Simulation summary

We ran B3PW91 on In6GaAlN8 in Cm, #8 and found that its theoretical widest DOS gap near the Fermi level E_F is 1.590 eV and its theoretical E_gap (HOMO-LUMO) is 1.590 eV.
When a neutral Sn vacancy (12-fold site) in Sr3In8Sn3 in C2/m (28-atom cell) is calculated with SOGGA, the electronic DOS in a window of about ±0.4 eV centered on the Fermi energy is 0.412 states/eV per atom.
We ran HSE06 hybrid DFT on Au substituting for Al (AuAl) in Ta4AlC3 MAX phase (25% Au doping) and found that its electronic DOS in a window of about ±0.4 eV centered on the Fermi energy is 0.272 states/eV per atom.
When neutral N at an interstitial site (N_i) in CsTe2O6 in Fd-3m, #227 (supercell size: 36 atoms, reference: pure elements) is calculated with DFT (PBEsol), the energy of formation is 2.54 eV.
When V5Cr4Ni in P4/mmm is calculated with vdW-DF3-opt2, the theoretical E_gap is 0.00 eV.
We ran DFT-LDA on a 2D form of YBiO2I2 in P4mm, #99 (3-layer stack) and found that its cleavage energy E_cl is 0.17 J/m^2.
When the (110) surface of W3Mo2Ge2Si8 in C2/m (7.8 Å film) is calculated with OFR2 (remark: doubtful: it includes the strain energy of another functional's geometry), the surface energy σ is 2.39 J/m^2.
We ran DFT (PBEsol) on the (11-20) face of CaAgF3 in R3c, #161 (thickness t = 5.9 Å) and found that its valence band maximum below the vacuum level is 5.89 eV.
When S substituting for O (next to 4 Al) in MgAl2O4 in Cmcm (6.25% S) is calculated with SG4, the theoretical widest DOS gap near the Fermi level E_F is 3.841 eV and the theoretical E_gap (HOMO-LUMO) is 3.841 eV.
We ran MS-PBEl on Ga substituting for In (site 1 of 2) in Au13In3 in P-6m2 (1 in 6) (remark: doubtful) and found that its electronic DOS in a window of about ±0.4 eV centered on the Fermi energy is 0.296 states/eV per atom.
We ran r2SCAN meta-GGA on the (100) surface of YScAg4 in Cmmm (5.1 Å film) and found that its nearest-neighbor distance averaged over all atoms is 2.855 Å, its film thickness t from the outermost nuclear positions is 2.958 Å and its minimum interatomic distance is 2.823 Å.
When Co substituting for Ni (CoNi) (next to 9 Ni and 3 Sn) in Ni5Sn in R32, #155 (1 in every 20 substituted) is calculated with TM (remark: doubtful: it includes the strain energy of another functional's geometry), the ΔE_sub is 0.39 eV.